DFT results

With HSE06+D3(BJ), we obtain for TiAs2O6Br2 (P-3) a bulk modulus B0 of 57 GPa.
Calculations on the lutetium indium oxide Lu6In2O (Fm-3m) (on the lattice of Y6In2O) with DFT-r2SCAN yield a density of states within about 0.2 eV of the Fermi energy of 0.914 states/eV per atom.
Calculations on the magnesium mercury selenide MgHg3Se4 (I-42m) with DFT-PBEsol yield an average volume per atom of 28.1 Å3/atom.
With PET-OMat-S (machine-learned potential), we obtain for Cd4BeSSe4 (R3m) a VRH shear modulus G of 16.48 GPa, an aggregate Young's modulus Y (VRH) of 44.45 GPa, an elastic constant C11 of 67.50 GPa, an elastic constant C12 of 37.33 GPa, an elastic constant C13 of 34.45 GPa and an elastic constant C33 of 95.98 GPa.
With DFT-r2SCAN, we obtain for Rb5CsOTe2 (Cm) an electron effective mass m* of 0.31 m_e.
Calculations on GePdNi2Si2 (P4mm) with WC yield a calculated E_gap of 0.00 eV.
With DFT-r2SCAN, we obtain for the lutetium scandium tantalum oxide LuScTa2O8 (C2) (remark: without LO-TO splitting) a highest-frequency Γ mode without LO–TO splitting of 822 cm-1.
Calculations on cuprite (Cu2O) with LDA (VWN) yield a calculated E_gap of 0.54 eV. Measurements on it find a band gap of 2.1 eV (direct).
Calculations on WTi2Ge2Si4 (C222) with PET-MAD-S 1.6 (machine-learned potential) (remark: without LO-TO splitting) yield a highest-frequency Γ mode without LO–TO splitting of 387 cm-1.
With DFT-HSE06, we obtain for the barium strontium nickel oxide BaSr2NiO4 (C2/c) an average volume per atom of 16.5 Å3/atom.
With GFN1-xTB (tight binding), we obtain for graphite (C) (P63/mmc) (-1% uniaxial strain along [1-100]) a strain-induced change in total energy of 2.897 meV/atom and a longitudinal stress in uniaxial tension (+) or compression (−) of -10.91 GPa.
With DFT-r2SCAN, we obtain for YAlN2 (P3m1) (+3% uniaxial strain along [1-100]) a calculated E_gap of 2.23 eV.
Calculations on Y3HfZn4 intermetallic (P4/mmm) with DFT-r2SCAN yield an average volume per atom of 21.2 Å3/atom.
Calculations on 1T-VSe2 (+0.8% biaxial strain in the (0001) plane) with DFT-PBEsol yield a calculated E_gap of 0.00 eV.
Calculations on the titanium vanadium niobium oxide TiVNb2O8 (Immm) with DFT-PBEsol (remark: doubtful: the cell and its end members may not have kept one structure) yield an alloy formation enthalpy from the Cmm2 parent compounds VNbO4 and TiNbO4 of -7.164 meV/atom.
With DFT-PBEsol, we obtain for Ni3In2Bi intermetallic (P6/mmm) a density of states within about 0.2 eV of the Fermi energy of 0.679 states/eV per atom, a VRH shear modulus G of 44.05 GPa, an aggregate Young's modulus Y (VRH) of 117.2 GPa, an elastic constant C11 of 171.8 GPa, an elastic constant C12 of 107.9 GPa and an elastic constant C13 of 71.46 GPa.
With DFT-r2SCAN, we obtain for IrGaAl2 intermetallic (Cmcm) (on the lattice of CoGaAl2) an electrical resistivity at 300 K of 21.1 μΩ cm.
Calculations on Pt2AgAu5 (I4/mmm) (-1% uniaxial strain along [110]) with DFT-r2SCAN yield an average strain perpendicular to the loading direction of 0.461 %.
With MACE-MPA-0 (machine-learned potential), we obtain for PtCo2Cu3 intermetallic (P-6m2) a VRH shear modulus G of 57.61 GPa, an aggregate Young's modulus Y (VRH) of 154.6 GPa, an elastic constant C11 of 281.4 GPa, an elastic constant C12 of 163.6 GPa, an elastic constant C13 of 84.18 GPa and an elastic constant C33 of 258.5 GPa.
Calculations on Si4GeSn3 (Cm) (-3% uniaxial strain along [100], other dimensions held) with DFT-r2SCAN yield an average distance from each atom to its closest neighbor of 2.458 angstrom, a shortest Sn–neighbor distance in the first coordination shell of 2.543 angstrom and a distance from tin to the furthest atom in its first coordination sphere of 2.711 angstrom.
Calculations on Pt5CdP (P4/mmm) with PET-OMat-S (machine-learned potential) yield an average volume per atom of 16.1 Å3/atom.
Calculations on ScAlPAs (R3m) with DFT-PBEsol yield a wavenumber of the lowest-lying optical phonon at the Brillouin zone centre (negative if imaginary) of 19.14 cm-1, a mean high-frequency relative permittivity of 9.378 and a directionally averaged long-wavelength refractive index of 3.062.
With DFT-HSE06, we obtain for Tl2GeClBr3 (Immm) a heat of formation of -0.85 eV atom⁻¹.
Calculations on rock-salt SnSe (-4.5% uniaxial strain along [111]) with DFT-PBEsol yield a wavenumber of the lowest-lying optical phonon at the Brillouin zone centre (negative if imaginary) of 30.11 cm-1.